compound & symmetry & functional & remark & formation energy [eV/atom] \\
\hline
CdZn4O5 & I-4m2 & SevenNet-0 (machine-learned potential) & - & -1.37 \\
Y2PdInPb4 & P4/mmm & LAK & doubtful: it includes the strain energy of another functional's geometry & -0.27 \\
Mg2PCl & P-6m2 & PET-OMat-S (machine-learned potential) & - & -1.00 \\
Fe3Co4 & R-3m & revPBE & doubtful: it includes the strain energy of another functional's geometry & 0.28 \\
Li2MgSnGe2 & R3m & PET-OMat-S (machine-learned potential) & - & -0.24 \\
Ti2TaCo3 & Cm & DFT (r2SCAN) & - & -0.05 \\
lanthanum lutetium oxide & P3m1 & DFT-PBE & doubtful: it includes the strain energy of another functional's geometry & -3.31 \\
SrCaAl2O6 & P4/mmm & DFT-PBEsol & doubtful: it includes the strain energy of another functional's geometry & -2.71 \\